{"compound": "Zr3PtCu2Al3", "space_group": "P-62m", "system": "(10-10) surface, 5.7 Å film", "method": "r²SCAN+SOC", "remark": "doubtful: it includes the strain energy of another functional's geometry", "specific surface energy [J/m2]": 2.3}
{"compound": "Ba2Sr6Ca", "space_group": "C2/m", "system": "(001) surface, 11.9 Å film", "method": "hybrid DFT (HSE06)", "WF [eV]": 2.2}